Simulation summary

Formula; Case; Functional; Remark; Enthalpy at 298 K relative to the separated reactants [kJ/mol]
the product complex of the gas-phase ligand exchange SnH2(CH3)2 + AlH3 → SnH3(CH3) + AlH2(CH3); singlet; ωB97M-V//ωB97X-D3(BJ); not checked against measurements; -51.3
intermediate of the gas-phase ligand exchange Ni(CH2CHCH2)Cp + Ga(CH3)3 → Ni(CH3)Cp + Ga(CH2CHCH2)(CH3)2; singlet, with both the old and the new bonds; PW6B95-D3(BJ)//ωB97X-D3(BJ); not checked against measurements; 34.1
reaction intermediate of RhHCl2 + BH3 → RhH2Cl + BH2Cl (ligand exchange, gas phase); triplet, with both the old and the new bonds, off the path; PW6B95-D3(BJ)//ωB97X-D3(BJ); not checked against measurements; -131.8
product complex of the vapor-phase ligand redistribution TaH2(CH3O)3 + AlH3 → TaH3(CH3O)2 + AlH2(CH3O); singlet; ωB97M-V//ωB97X-D3(BJ); not checked against measurements; -177.5
product complex of the vapor-phase ligand redistribution InF3 + In(CH3)3 → In(CH3)F2 + In(CH3)2F; singlet; PW6B95-D3(BJ)//ωB97X-D3(BJ); not checked against measurements; -283.8
gas-phase adduct of Ru(CH2CHCH2)2 with HCl preceding oxidative addition to form RuH(CH2CHCH2)2Cl; singlet; PW6B95-D3(BJ)//ωB97X-D3(BJ); not checked against measurements; -36.8
oxidative-addition intermediate for RhCl(CO)2(g) + GeH4(g) → RhH(GeH3)Cl(CO)2(g); singlet, with both the old and the new bonds; ωB97M-V//ωB97X-D3(BJ); not checked against measurements; -75.0
reactant complex of the gas-phase ligand exchange Ti(CH3)2Cp2 + AlCl3 → Ti(CH3)2CpCl + AlCpCl2; singlet; ωB97M-V//ωB97X-D3(BJ); not checked against measurements; -92.3